DFT results

Compound & Space group & Case & Method & Remark & Formation energy E_f [eV] \\
\hline
Si₈CGe₇ & Cm & neutral interstitial H atom, 32-atom cell, from the pure elements & MACE-MPA-0 (machine-learned potential) & - & 0.80 \\
SbTeI & C2/m & neutral antisite Sb on the I sublattice, 36-atom cell, from the pure elements & HSE06+D3(BJ) & doubtful: it includes the strain energy of another functional's geometry & 2.71 \\
Y6GaBi2 & P-62m & neutral Y vacancy (12-fold site), 27-atom cell, from the pure elements & DFT (PBEsol) & - & 1.65 \\
cubic perovskite CsCaH₃ & - & neutral H vacancy, 40-atom cell, from the pure elements & r2SCAN meta-GGA & - & 1.35 \\
Y3PdNiCuAl3 & P3 & neutral Ni-on-Al antisite, 27-atom cell, from the pure elements & r2SCAN meta-GGA & - & 1.10 \\
RbBe₄As₃ & P4/mmm & neutral Be vacancy, 32-atom cell, from the pure elements & r2SCAN meta-GGA & doubtful & 1.11 \\
Zr₂CuP & Amm2 & neutral Zr vacancy (next to 4 Cu and 3 P), 28-atom cell, from the pure elements & r2SCAN meta-GGA & - & 3.54 \\
Sn₃Ge₇ & Imm2 & neutral Ge vacancy (site 3 of 7), 30-atom cell, Sn-rich & SOGGA & doubtful: it includes the strain energy of another functional's geometry & 2.34 \\
Mg2Sc3Hf & P4/mmm & neutral Hf vacancy, 24-atom cell, from the pure elements & r2SCAN meta-GGA & - & 2.77 \\
Pd₇AlGe₂ & I4/mmm & neutral antisite Al on the Ge sublattice, 30-atom cell, from the pure elements & PET-OMat-S (machine-learned potential) & - & -0.51 \\
Hg₂SeTe & R3m & neutral antisite Se on the Hg sublattice (next to 4 Te), 32-atom cell, from the pure elements & HSE06 hybrid DFT & doubtful: it includes the strain energy of another functional's geometry & 1.86 \\
Ba₂Sr₇ & P3̄m1 & neutral Sr vacancy (next to 3 Ba and 5 Sr), 36-atom cell, Ba-rich & HSE06 hybrid DFT & doubtful: it includes the strain energy of another functional's geometry & 0.77 \\
Sc₄InC₂S & P6̄m2 & neutral antisite S on the In sublattice, 32-atom cell, from the pure elements & r²SCAN+rVV10 & - & -1.34 \\
CdZn2S3 & R3m & neutral S vacancy (next to 1 Cd and 3 Zn), 24-atom cell, from the pure elements & r²SCAN+D3(BJ)-ATM & - & 3.86 \\
CaLaAgSe₃ & Cmcm & neutral La vacancy, 36-atom cell, from the pure elements & r²SCAN+D3(BJ)-ATM & doubtful: it includes the strain energy of another functional's geometry & 8.38 \\
UPTe & I4/mmm & neutral antisite Te on the P sublattice, 30-atom cell, from the pure elements & DFT-LDA & doubtful: it includes the strain energy of another functional's geometry & 1.20 \\
MgZn₃Se₄ & P4̄3m & neutral Mg vacancy, 32-atom cell, from the pure elements & DFT (PBEsol) & - & 4.44 \\
MgSc6SnN8 & P-42m & neutral N vacancy (next to 1 Mg and 3 Sc), 32-atom cell, from the pure elements & MACE-MPA-0 (machine-learned potential) & - & 3.74 \\
TaSn₂Se₆ & - & neutral Se vacancy (next to 1 Sn and 2 Ta) in a sheet, 27-atom cell, from the pure elements & MACE-MPA-0 (machine-learned potential) & - & 1.34 \\
MgTiPt₆ & P4/mmm & neutral Mg vacancy, 32-atom cell, from the pure elements & SevenNet-l3i5 (machine-learned potential) & - & 2.91 \\
ZrRuAu₂ & P4/mmm & neutral antisite Au on the Zr sublattice, 32-atom cell, from the pure elements & PET-MAD-S 1.6 (machine-learned potential) & - & 2.61 \\
ZrCuGa & Imm2 & neutral Zr vacancy (site 2 of 2), 24-atom cell, from the pure elements & r2SCAN meta-GGA & - & 3.35 \\
La₉Ru₄In₅ & I4/mmm & neutral In vacancy (8-fold site), 36-atom cell, from the pure elements & r2SCAN meta-GGA & - & 2.25 \\
BaRh₂P₂ & I4/mmm & neutral Ba vacancy, 25-atom cell, from the pure elements & r2SCAN meta-GGA & - & 2.43 \\